DFT results

- AlB$_{2}$As$_{2}$Sb [P3m1, trigonal]: r2SCAN meta-GGA Hill shear modulus 72.07 GPa, Hill Young's modulus E$_{H}$ 173.0 GPa, ν (Hill average) 0.200, longitudinal acoustic velocity (polycrystalline average) 6.297 km/s, shear sound speed (polycrystalline) 3.856 km/s, θ$_{D}$^el 481.1 K
- IrRh(010) [Pmmn, orthorhombic], 11.4 Å thick layer: HSE06 hybrid DFT theoretical VBM–CBM gap 0.0 eV
- WAl [Fd-3m], (111) surface, 10.8 Å film: HSE03 density of electronic states g(E) within roughly 0.2 eV on either side of the Fermi level 0.356 states/eV per atom
- AlMo$_{6}$ [C2/m, monoclinic]: vdW-DF-C09 density of electronic states g(E) within roughly 0.4 eV on either side of the Fermi level 0.670 states/eV per atom
- TaMo$_{2}$ [P$\bar{3}$m1, trigonal], neutral Mo-site vacancy (next to 8 Mo), 36-atom simulation cell: r2SCAN meta-GGA mean radial shift ⟨Δr⟩ of the defect's first neighbours (negative if inward) -0.018 Å, maximum change in position of a host atom 0.032 Å
- ordered Hf$_{0.5}$Zr$_{1.5}$SnN [P3m1, trigonal], neutral antisite Zr on the Hf sublattice, 32-atom simulation cell, with respect to the elemental phases: PET-MAD-S 1.6 (machine-learned potential) energy of formation -0.3 eV
- PdPt$_{3}$S$_{4}$ [P4$_{2}$/m, tetragonal], neutral antisite Pd on the S sublattice, 32-atom simulation cell: r2SCAN meta-GGA mean radial shift ⟨Δr⟩ of the defect's first neighbours (negative if inward) 0.114 Å, maximum change in position of a host atom 0.178 Å
- CoPt4Ni [P4/mmm]: PET-OMat-S (machine-learned potential) Hill shear modulus 83.56 GPa, Hill Young's modulus E$_{H}$ 221.0 GPa, elastic stiffness coefficient c$_{11}$ 367.1 GPa, elastic stiffness coefficient c$_{12}$ 118.1 GPa, elastic stiffness coefficient c$_{13}$ 161.2 GPa, elastic stiffness coefficient c$_{33}$ 263.4 GPa